Simulation summary

Sr,Nb-codoped polar orthorhombic ZrO₂ (Pca2₁) with 6.25% Sr and 12.5% Nb on the cation sites (stress-free, one quasi-random Zr26Nb4Sr2O64 cell) was studied in r2SCAN+rVV10, where its mean Bader charge of Nb equals 2.87 e, its mean Bader charge of Zr equals 2.69 e, its mean Bader charge of Sr equals 1.59 e and its mean Bader charge of O equals -1.32 e. Within r2SCAN+rVV10, Mg+Nb co-substituted Hf₀.₅Zr₀.₅O₂ with the tetragonal P42/nmc structure (cation-site fractions: 6.25% Mg, 12.5% Nb) (stress-free, one quasi-random Hf13Zr13Nb4Mg2O64 cell) (remark: the tetragonal cell is distorted, and is tetragonal only on average) is found to have a mean Bader charge of Nb of 2.87 e, a mean Bader charge of Hf of 2.73 e, a mean Bader charge of Zr of 2.69 e, a mean Bader charge of Mg of 1.77 e and a mean Bader charge of O of -1.34 e.